- Mn9Co4Ga11(1 0 0) surface in C2/m: r2SCAN (remark: perhaps lowered by a distortion) surface energy 1.24 J/m^2
- Hf4NbN4(3 1 0) surface in I4/m: r2SCAN surface energy 1.82 J/m^2
- TiGe2 in P6222, (0001) surface: r2SCAN surface energy 1.59 J/m^2
- Zr8C2N3(3 1 0) surface in C2/m: r2SCAN surface energy 2.18 J/m^2
- In3AsO7(0 2 1) surface in C2221: r2SCAN surface energy 1.28 J/m^2
- La4SiO2 in Cmcm, (010) surface: r2SCAN surface energy 0.59 J/m^2
- Ba4Nb4O11 in P4/mmm, (001) surface: r2SCAN surface energy 1.06 J/m^2
- Ca16TiGe15N32(1 0 1) surface in I-4: r2SCAN surface energy 1.65 J/m^2
- Rb3BAs2(0 1 0) surface in C2/c: r2SCAN surface energy 0.22 J/m^2
- AgCuAl2S4(1 0 2) surface in I-4: r2SCAN surface energy 0.64 J/m^2
- Y2OS2(1 0 -2) surface in P21/c: r2SCAN surface energy 0.79 J/m^2
- chalcopyrite MgSiP2 in I-42d, (116) surface: r2SCAN surface energy 1.05 J/m^2
- AlOF in Pnma, (101) surface: r2SCAN surface energy 1.06 J/m^2
- ZrTe2S(1 0 1) surface in P21/m: rev-vdW-DF2 surface energy 0.22 J/m^2
- ZrNiAl(11-21) surface in P-62m, spin-restricted: r2SCAN surface energy 1.98 J/m^2
- Ta3Al2C(1 1 0) surface in P4132: r2SCAN surface energy 2.51 J/m^2
- ordered Mg0.2Zn0.8O(10-10) surface in P3m1: r²SCAN+rVV10 surface energy 1.37 J/m^2
- β-SnS(0 1 0) surface in Cmcm: r²SCAN+rVV10 surface energy 0.26 J/m^2
- La4AgO7(0 1 -1) surface in P-1: r2SCAN surface energy 0.83 J/m^2
- MnB2O4 in P21/c, (100) surface: r²SCAN+U surface energy 0.91 J/m^2
- NbCo2B4(1 1 2) surface in Immm, spin-restricted: r2SCAN surface energy 2.54 J/m^2
- BeHgGe2P4(1 0 0) surface in I-4: r2SCAN surface energy 0.68 J/m^2
- L10 FePd in P4/mmm, (100) surface: r2SCAN surface energy 1.94 J/m^2
- ZnBe2S3(1 1 0) surface in Cmc21: r2SCAN surface energy 0.58 J/m^2